Simulation summary

Y2Pd5Ga3 (space group Cmc21) by r2SCAN meta-GGA -> bulk modulus K 123 GPa